Computed values

Within HSE06 + one-dimensional multiphonon theory, an iridium dopant on a titanium site (Ir_Ti) in rutile (titanium(IV) oxide) (net magnetization 3 μB (q = +2), 2 μB (q = +1)) (remark: depends on the cell's size; the host also self-traps holes; other routes probably dominate; such values missed their lab check badly, and real capture can be far faster) is found to have a direct multiphonon capture cross-section at 300 K (hole capture at charge +1) of 3.9e-19 cm², a direct multiphonon capture cross-section at 150 K (hole capture at charge +1) of 4.8e-19 cm², a direct multiphonon capture cross-section at 450 K (hole capture at charge +1) of 3.3e-19 cm², a direct multiphonon capture coefficient at 300 K (hole capture at charge +1) of 2.8e-12 cm³/s and an activation energy of the capture cross-section near 300 K (hole capture at charge +1) of -0.01 eV.

The tantalum interstitial (Ta_i) in alpha-aluminium oxide (μ_tot(q = 0) = 1 μB, μ_tot(q = -1) = 2 μB, q = 0 in a metastable atomic configuration) was studied in HSE06 + one-dimensional multiphonon theory (remark: one charge is never the lowest (negative U); the spin is unsure; one vibration describes it poorly; from an extrapolated curve; such values missed their lab check badly, and real capture can be far faster), where its direct multiphonon capture cross-section at 300 K (electron capture at charge 0) equals 3.4e-22 cm², its direct multiphonon capture cross-section at 450 K (electron capture at charge 0) equals 7.3e-20 cm², its direct multiphonon capture coefficient at 300 K (electron capture at charge 0) equals 6.4e-15 cm³/s and its activation energy of the capture cross-section near 300 K (electron capture at charge 0) equals 0.40 eV.